{"compound": "zinc-blende GaAs", "space_group": "F-43m", "system": "B on Ga's site next to a vacancy of As, charge 0, spin 1/2, about Cs symmetry, nucleus: As with 4 Ga at 2.44 to 2.50 Å, 6.59 Å from the atom with the most spin, mean of 2 alike", "method": "r2SCAN on HSE06 geometries", "remark": "this charge is never the stable one; the isotropic part lacks core polarization; in a test radical the isotropic part was over 25% off the all-electron value", "isotropic ⁷⁵As hyperfine coupling a [MHz]": 48.4, "axial ⁷⁵As hyperfine coupling b (A∥ = a + 2b) [MHz]": 1.80}